## AlInGa2Cu2O8 (Pm)
GGA-PBEsol results
remark: doubtful: it includes the strain energy of another functional's geometry
energy of mixing ΔE_mix (reference states: InGaCuO4 and AlGaCuO4, both in space group R3m): 2.313 meV per atom